Calculated properties

LAK run on P1 Rh1 Se1(1 1 0) surface (space group P2_13, cubic), 8.2 Å film finished: EA = 4.54 eV